Simulation summary

| Compound | System | Theory | Remark | Result |
|---|---|---|---|---|
| aqueous cleavage of the Si-H bond of Si(BH3⁻)(SiH3)(OH)-H (a cluster model of silicon with boron) by HF2⁻ | direct reaction in 1 M etchant without forming an adduct, 3 extra explicit solvent waters | LC-ωPBE-D3(BJ)/SMD//B3LYP-D4 | this method missed its lab check; continuum solvation is poor at so high a charge | Gibbs energy of activation at 25 °C taken as the largest increase from the reactants or any preceding minimum 102.6 kJ/mol; log10 of the Eyring rate constant per bond (s⁻¹) at 25 °C and 1 M etchant -5.2 |
| the reaction AlClI2* → AlI2* + Cl* on Al-terminated Al3Ti(110) | - | rev-vdW-DF2 | this method missed its lab check | activation energy (E$_a$) relative to the adsorbed reactant state 0.18 eV; E$_{TS}$ relative to the gas-phase reactant -2.15 eV |
| a free-standing (111) film of 5 cation layers cut from non-polar orthorhombic (Pbcn) Hf0.5Zr0.5O2 | indexed on a 4.9 × 5.7 × 5.2 Å cell, Hf and Zr in alternate planes, bare | r2SCAN+rVV10 | not checked against measurements; it may have no barrier to the lower form; only metastable | interlayer separation Δz between cation planes 1 and 2 (plane 1 on the higher-vacuum-level side) 3.032 angstrom; interlayer separation Δz between cation planes 2 and 3 (plane 1 on the higher-vacuum-level side) 3.043 angstrom; interlayer separation Δz between cation planes 3 and 4 (plane 1 on the higher-vacuum-level side) 3.035 angstrom; interlayer separation Δz between cation planes 4 and 5 (plane 1 on the higher-vacuum-level side) 3.029 angstrom |
| gallium nitride GaN | B$_{Ga}$–V$_{Ga}$ complex, charge -2, spin 1/2, about C1 symmetry, nucleus: Ga with 4 N at 1.93 to 2.00 Å, 2.0 Å from the atom with the most spin | r2SCAN on HSE06 geometries | the sign means little, as η is near 1 | ⁶⁹Ga quadrupole coupling constant -16.3 MHz |